According to LDA, iron tetranitride in P-1 (-1% equibiaxial strain in (001)) has a density of states within about 0.2 eV of the Fermi level of 0.353 states/eV per atom, a spin polarisation near the Fermi level of -40.23 % and a largest spin moment on one atom of 0.138 μB.